First-principles data

Formula	Space group	Theory	Remark	Enthalpy of mixing ΔH$_{mix}$ from the I$\bar{4}$2d end members Al$_{2}$SiS and In$_{2}$SiS [meV/atom]
AlIn$_{3}$Si$_{2}$S$_{2}$	C2, #5	LDA	doubtful: it includes the strain energy of another functional's geometry	-7.081